1. near-interfacial V_O in an amorphous HfO₂/InGa₃Zn₂O₈ bilayer, both layers amorphous, distance to interface 1 = 1.4 Å, in a-InGa₃Zn₂O₈, neighbors 2 × Ga, 1 × Hf, EF − E_VBM(a-InGa₃Zn₂O₈) = 0, μ from the O₂ molecule: HSE06 (remark: one site in one model; includes a wider rearrangement of the stack; not converged with the cell's size; not checked against measurements) formation energy (charge 0) 2.54 eV
2. interstitial O in amorphous In-Ga-Zn oxide (In:Ga:Zn = 1:3:2), at a site where it rests at charge 0 as a peroxide ion, with O bonded to Zn at 2.06 Å, In at 2.16 Å, Zn at 2.17 Å, and O bonded to Zn at 1.94 Å, Zn at 1.99 Å, Fermi level at the conduction band minimum, against ½O2: HSE06 (remark: a learned potential made the glass; not checked against measurements, and a related check on crystals missed; one site in one model) formation energy (charge 0) 1.28 eV, formation energy (charge -2) -1.28 eV
3. F on O's site in amorphous InGaZnO4 (cooled at 270 K/ps), at an O site originally bonded to Zn at 1.89 Å, Zn at 1.95 Å, Zn at 2.10 Å, In at 2.17 Å, Fermi level at the conduction band minimum, against ½F2 and ½O2: HSE06 (relaxed in HSE06) (remark: a learned potential made the glass; not checked against measurements; one site in one model) formation energy (charge +1) -0.51 eV
4. N-for-O substitution in amorphous In-Zn oxide with 1 In to every 3 Zn, substituting for O that had Zn neighbors at 1.98, 2.03 and 2.04 Å and one In at 2.06 Å, Fermi energy at the conduction band edge, with respect to ½N₂ and ½O₂: HISS (remark: a learned potential made the glass; not checked against measurements, and a related check on crystals missed; a single hole may be bound too weakly; one site in one model) formation energy (charge 0) 5.02 eV
5. an O vacancy near the interface of nitrided SiO2 on the polar faces of 4H-SiC, 3.4 Å into the amorphous SiO2 from interface 2, the C face, (000-1), of 4H-SiC against nitrided SiO2, at a site bonded to 2 Si, Fermi level at the VBM of 4H-SiC, against O2 molecules: r2SCAN (remark: one site in one model; not checked against measurements) formation energy (charge 0) 4.98 eV
6. interstitial H near the interface of SiO2 on Si(001) under 1.5% biaxial tension, 0.4 Å into the amorphous SiO2 from interface 1, bonded to 1 Si at charge +1, bonded to 1 H at charge -1, Fermi level at the VBM of Si, against H2 molecules: r2SCAN (remark: one site in one model; the defect moves or rebonds away from this site; not converged with the cell's size; its depth differs with its charge; not checked against measurements) formation energy (charge -1) 1.58 eV
7. interstitial O in amorphous In-Ga-Zn oxide (In:Ga:Zn = 4:2:3), at a site where it rests at charge 0 as a peroxide ion, with O bonded to Zn at 1.91 Å, Zn at 2.05 Å, and O bonded to In at 2.13 Å, In at 2.28 Å, In at 2.52 Å, Fermi level at the conduction band minimum, against ½O2: DD-PBE0 (remark: a learned potential made the glass; not checked against measurements, and a related check on crystals missed; a single hole may be bound too weakly; one site in one model) formation energy (charge -1) 0.84 eV
8. adsorbed cyclic CCHCHCHCH on the IrAl(110) surface exposing both Al and Ir: rev-vdW-DF2 (remark: this method missed its lab check) formation energy (against CH4(g) and H2(g)) 5.72 eV
9. interstitial O in amorphous In-Ga oxide (In:Ga = 1:5), at a site where it rests at charge 0 as a peroxide ion, with O bonded to Ga at 1.97 Å, Ga at 2.01 Å, and O bonded to Ga at 1.95 Å, In at 2.23 Å, Fermi level at the conduction band minimum, against ½O2: r2SCAN (remark: a learned potential made the glass; not checked against measurements, and a related check on crystals missed; one site in one model) formation energy (charge 0) 0.74 eV, formation energy (charge -2) -1.04 eV
10. Ir(111) with adsorbed CH₃C(O)CHCCHC: r2SCAN+rVV10//rev-vdW-DF2 (remark: the same calculation in rev-vdW-DF2 missed its lab check) formation energy (against CH4(g), H2O(g) and H2(g)) 6.04 eV
11. Ru(0001) with adsorbed CH₃CH₂C(O)CHCHCHC: optB88-vdW//rev-vdW-DF2 (remark: the same calculation in rev-vdW-DF2 missed its lab check) formation energy (against CH4(g), H2O(g) and H2(g)) 5.19 eV
12. (O₂)_i in amorphous In–Ga–Zn–O (In:Ga:Zn = 3:2:1), void-edge site that at charge 0 holds end-on triplet O₂, distal O not bonded to a metal, proximal O 2.58 Å from In, EF at the conduction band bottom, measured against gas-phase O₂: HSE06 (relaxed in HSE06) (remark: a learned potential made the glass; not checked against measurements, and a related check on crystals missed; without dispersion; one site in one model) formation energy (charge 0) 1.17 eV, formation energy (charge -1) 0.46 eV, formation energy (charge -2) 0.15 eV